DFT results

| formula | symmetry | case | functional | density of states N(E) averaged over approximately E$_F$ ± 0.2 eV [states/eV per atom] |
|---|---|---|---|---|
| TiPtSi$_2$ | No. 26 | - | DFT (LDA) | 0.464 |
| W$_2$Mo(001) surface | No. 139 | 14.2 Å film | DFT-PBEsol | 0.825 |